r²SCAN+rVV10 shifted to the HSE06 gap gives PuSnCl5 [P21/m] a n (λ = 589 nm, E at 32° to a) of 1.92, a refractive index (589 nm, 31° from c) of 1.99 and a refractive index at 589 nm for light polarized along b of 2.01.

r²SCAN+rVV10 shifted to the HSE06 gap predicts that Tl3PaS4 [Cmmm] has a na(589 nm) of 3.03, a refractive index at 589 nm for light polarized along b of 3.29 and a refractive index along the c axis at 589 nm of 3.04.

r²SCAN shifted to the HSE06 gap predicts that Na5OsO6 [C2/m] has a refractive index at 589 nm for light polarized along b of 0.18, a n (λ = 589 nm, E at 6° to a) of 1.62 and a refractive index n for 589 nm light polarised almost normal to the a–b plane of 2.25.

r²SCAN+rVV10 shifted to the HSE06 gap predicts that La2ThSe5 [Pnma] has a na(589 nm) of 3.15, a refractive index at 589 nm for light polarized along b of 3.18 and a refractive index along the c axis at 589 nm of 3.12.

r²SCAN+rVV10 shifted to the HSE06 gap predicts that NaPb2InCl6 [R3] has a n(E ⊥ c) at 589 nm of 2.10 and a refractive index along the c axis at 589 nm of 2.11.

r²SCAN+U+rVV10 shifted to the HSE06 gap predicts that Rb2TlTiI6 [P-1] has a refractive index at 589 nm for light polarized at 33° to b of 2.21, a refractive index (589 nm, 50° from c) of 2.26 and a n (λ = 589 nm, E at 4° to a) of 2.34.

r²SCAN shifted to the HSE06 gap predicts that DyHfF7 [P21] has a n (λ = 589 nm, E at 6° to a) of 1.47, a refractive index at 589 nm for light polarized along b of 1.48 and a refractive index n for 589 nm light polarised almost normal to the a–b plane of 1.48.

r²SCAN+U shifted to the HSE06 gap gives AgCoTeO6 [Cc] a n (λ = 589 nm, E at 45° to a) of 4.06, a refractive index (589 nm, 42° from c) of 3.49 and a refractive index at 589 nm for light polarized along b of 3.08.

r²SCAN+rVV10 shifted to the HSE06 gap gives InSbF4 [P21/c] a refractive index (589 nm, 23° from c) of 1.89, a n (λ = 589 nm, E at 16° to a) of 1.99 and a refractive index at 589 nm for light polarized along b of 2.03.

r²SCAN+rVV10 shifted to the HSE06 gap gives K4Pr3NpS8 [R-3m] a n(E ⊥ c) at 589 nm of 2.55 and a refractive index along the c axis at 589 nm of 2.15.

r²SCAN shifted to the HSE06 gap gives BaScReO6 [P312] a n(E ⊥ c) at 589 nm of 2.19 and a refractive index along the c axis at 589 nm of 2.14.

r²SCAN+U shifted to the HSE06 gap predicts that V2O3 [P-1] has a n (λ = 589 nm, E at 29° to a) of 2.39, a refractive index at 589 nm for light polarized at 39° to b of 2.47 and a refractive index at 589 nm for light polarized at 53° to b of 2.51.

r²SCAN shifted to the HSE06 gap predicts that ordered BaHf0.75Ti0.25O3 [Amm2] has a na(589 nm) of 2.09, a refractive index at 589 nm for light polarized along b of 2.09 and a refractive index along the c axis at 589 nm of 2.06.

r²SCAN shifted to the HSE06 gap predicts that PbAlRuO6 [P-31c] has a n(E ⊥ c) at 589 nm of 3.48 and a refractive index along the c axis at 589 nm of 3.53.

r²SCAN+rVV10 shifted to the HSE06 gap predicts that K2CaPaS4 [P2/m] has a refractive index (589 nm, 34° from c) of 2.08, a refractive index at 589 nm for light polarized along b of 2.19 and a n (λ = 589 nm, E at 16° to a) of 2.25.

r²SCAN+rVV10 shifted to the HSE06 gap gives SrLaAsS [R3m] a n(E ⊥ c) at 589 nm of 3.19 and a refractive index along the c axis at 589 nm of 3.26.

r²SCAN+rVV10 shifted to the HSE06 gap predicts that Sr2SnSeS3 [Ama2] has a na(589 nm) of 2.37, a refractive index at 589 nm for light polarized along b of 2.41 and a refractive index along the c axis at 589 nm of 2.42.

r²SCAN+rVV10 shifted to the HSE06 gap predicts that Sc2SnSe4 [C2/m] has a refractive index n for 589 nm light polarised almost normal to the a–b plane of 3.52, a n (λ = 589 nm, E at 7° to a) of 3.81 and a refractive index at 589 nm for light polarized along b of 3.83.

r²SCAN+U shifted to the HSE06 gap predicts that NiFeCrO4 [P21] has a refractive index n for 589 nm light polarised almost normal to the a–b plane of 2.25, a refractive index at 589 nm for light polarized along b of 2.27 and a n (λ = 589 nm, E at 6° to a) of 2.27.

r²SCAN shifted to the HSE06 gap + SOC gives Li3LuI6 [C2] a refractive index n for 589 nm light polarised almost normal to the a–b plane of 2.10, a n (λ = 589 nm, E at 9° to a) of 2.11 and a refractive index at 589 nm for light polarized along b of 2.11.

r²SCAN+rVV10 shifted to the HSE06 gap predicts that RbCeTeS [R3m] has a n(E ⊥ c) at 589 nm of 2.35 and a refractive index along the c axis at 589 nm of 2.21.

r²SCAN shifted to the HSE06 gap + SOC gives Tl2HgGeTe4 [I-42m] a n(E ⊥ c) at 589 nm of 3.81 and a refractive index along the c axis at 589 nm of 4.55.

r²SCAN shifted to the HSE06 gap gives Cs2TlPu3O12 [C2/m] a refractive index (589 nm, 25° from c) of 2.31, a refractive index at 589 nm for light polarized along b of 2.38 and a n (λ = 589 nm, E at 58° to a) of 2.49.

r²SCAN+rVV10 shifted to the HSE06 gap gives C8H16N2O6 [P21/c] a refractive index along the c axis at 589 nm of 1.68, a refractive index at 589 nm for light polarized along b of 1.70 and a RI (589 nm, ⊥ bc plane) of 1.81.

r²SCAN shifted to the HSE06 gap + SOC gives Rb2U3ZrO12 [R-3m] a n(E ⊥ c) at 589 nm of 2.00 and a refractive index along the c axis at 589 nm of 1.99.

r²SCAN+rVV10 shifted to the HSE06 gap gives C20H18FeO [P21] a refractive index (589 nm, 11° from c) of 1.71, a refractive index at 589 nm for light polarized along b of 1.83 and a n (λ = 589 nm, E at 21° to a) of 1.90.

r²SCAN shifted to the HSE06 gap predicts that Cu2BeBr4 [I-42m] has a n(E ⊥ c) at 589 nm of 1.99 and a refractive index along the c axis at 589 nm of 1.97.

r²SCAN+rVV10 shifted to the HSE06 gap predicts that AlTeBr [C2/m] has a refractive index (589 nm, 36° from c) of 2.21, a n (λ = 589 nm, E at 39° to a) of 2.27 and a refractive index at 589 nm for light polarized along b of 2.41.

r²SCAN+rVV10 shifted to the HSE06 gap gives BaAg2SiTe3S [Cm] a n (λ = 589 nm, E at 20° to a) of 2.84, a refractive index (589 nm, 59° from c) of 3.16 and a refractive index at 589 nm for light polarized along b of 3.21.

r²SCAN shifted to the HSE06 gap predicts that Ag5(PO4)F2 [Amm2] has a na(589 nm) of 2.02, a refractive index at 589 nm for light polarized along b of 2.04 and a refractive index along the c axis at 589 nm of 2.06.

r²SCAN shifted to the HSE06 gap predicts that AgCuInF6 [C2/c] has a n (λ = 589 nm, E at 43° to a) of 1.52, a refractive index at 589 nm for light polarized along b of 1.61 and a refractive index (589 nm, 44° from c) of 1.62.

r²SCAN shifted to the HSE06 gap gives Cs3GdSb2O6 [P-3m1] a n(E ⊥ c) at 589 nm of 1.97 and a refractive index along the c axis at 589 nm of 1.89.